DFT results

- tetragonal La2Pd4GaGe3 (No. 99): r²SCAN mass density 8.42 g cm⁻³, energy relative to the most stable decomposition products 21 meV per atom, cohesive energy 4.75 eV/atom, electronic density of states at the Fermi level N(E_F) 0.66 per eV per atom
- hexagonal TaRu3 (No. 194): r²SCAN mass density 13.84 g cm⁻³, energy relative to the most stable decomposition products 76 meV per atom, cohesive energy 6.90 eV/atom, electronic density of states at the Fermi level N(E_F) 1.21 per eV per atom
- tetragonal Pb9TiO11 (No. 75), nonmagnetic calculation: r2SCAN+rVV10 mass density 9.13 g cm⁻³, cohesive energy 4.64 eV/atom
- LaPTe4 (P-1): rev-vdW-DF2 mass density 5.73 g cm⁻³, energy relative to the most stable decomposition products 217 meV per atom, electronic density of states at the Fermi level N(E_F) 0.10 per eV per atom
- monoclinic SrBiO3: r2SCAN+rVV10 mass density 7.45 g cm⁻³, energy relative to the most stable decomposition products -12 meV per atom, cohesive energy 4.64 eV/atom
- Y3GaO6 (R-3): r2SCAN+rVV10 mass density 5.38 g cm⁻³, energy relative to the most stable decomposition products 48 meV per atom, cohesive energy 6.78 eV/atom
- tetragonal Ta3As (No. 133), nonmagnetic calculation: r²SCAN mass density 14.97 g cm⁻³, cohesive energy 7.09 eV/atom, electronic density of states at the Fermi level N(E_F) 0.473 per eV per atom
- orthorhombic Sr4Pt3Cu (No. 25): r2SCAN+rVV10 mass density 7.91 g cm⁻³, energy relative to the most stable decomposition products 23 meV per atom, cohesive energy 4.46 eV/atom, electronic density of states at the Fermi level N(E_F) 0.28 per eV per atom